According to RPBE//r2SCAN+rVV10, the reaction Hf(SCH3)4* → Hf vacancy + Hf(SCH3)4(g) at a top Hf atom (originally bonded to 4 O and 3 Cl) on chlorinated monoclinic HfO2(-111), with 9.2 Cl per nm² (1.31 nm² cell) (remark: not checked against measurements; includes the strain of a crowded layer; may include a rearrangement of the surface) has an E_des of the etch product of -0.48 eV.

According to r2SCAN on HSE06 geometries, a complex of a substitutional Mg impurity at the Si site and a F interstitial in 4H-silicon carbide (4H polytype, charge 0, spin 1/2, on the quasi-cubic site of Si, about Cs symmetry, nucleus: F with 1 C at 1.44 Å and 1 Mg at 1.79 Å, part of the defect, 2.38 Å from the atom with the most spin) (remark: in a test radical the isotropic part was over 25% off the all-electron value) has an a_iso(¹⁹F) of 191 MHz and a ¹⁹F dipolar hyperfine coupling T (A∥ = A_iso + 2T) of 28.5 MHz.

According to r²SCAN, a Zn atom (bonded to 4 O; 2.79 Å from the defect) at an O vacancy holding one H (charge -1; as H on metal; the missing O was bonded to 1 In and 2 Ga; nearest metals In at 1.8 Å, Ga at 1.8 Å, Ga at 2.4 Å, Zn at 2.8 Å and In at 2.9 Å) in amorphous 2:3:1 indium-gallium-zinc oxide (remark: such values missed their lab check; a learned potential made the glass; metals trap two of the electrons, and in HSE06 such forms are almost never as stable as charge +1) has a C_Q (e²qQ/h) of ⁶⁷Zn of 21.2 MHz and an asymmetry parameter η of the electric field gradient tensor of 0.55.

At the GGA-PBEsol level, diffusion of the F interstitial or interstitialcy along the (11-21) twin boundary in WC-type TaN (remark: not checked against measurements) shows a defect segregation energy, E_seg, from the TaN bulk to the boundary (negative for attraction) of -1.32 eV.

According to G0W0@ωB97X-D3(BJ)//ωB97X-D3(BJ), gaseous Bi(NH2)2 (name: diamidobismuth) (remark: not checked against measurements) has a binding energy of occupied level 13, counted from the highest, with levels of like energy grouped of 25.5 eV and a binding energy of occupied level 14, counted from the highest, with levels of like energy grouped of 26.0 eV.

According to HSE, a Si vacancy near the interface of HfO2/SiO2 on Si0.5Ge0.5(001) pseudomorphically strained to Si (Si0.5Ge0.5 side of interface 1 (upper (001) face, against SiO2), 7.4 Å deep, coordinated by 4 Si) (remark: one site in one model; the defect moves or rebonds away from this site; its rebonding leaves an atom further out short of a bond; not converged with the cell's size; this method missed its lab check; includes rebonding) has a mass-weighted displacement ΔQ between charge states +1 and -2 of 11.0 amu^½ Å.

According to HISS, a substitutional Se impurity at the O site in monoclinic zirconia (O site in a shell of 3 Zr, mean radius 2.09 Å, charge states 0 and -1 with net moments of 0 μB and 1 μB respectively) (remark: such values missed their lab check) has a vertical photoionization energy for electron emission from charge state -1 of 1.30 eV.

According to ωB97X-D3(BJ), the transition state of the gas-phase protolysis Mo(CH2CHCH2)Cp(CO)2 + HN(CH3)2 → Mo(N(CH3)2)Cp(CO)2 + CH3CHCH2 (on the singlet surface) has a r_H–C (forming bond) of 1.27 Å and a MBO of the forming H–C bond of 0.71.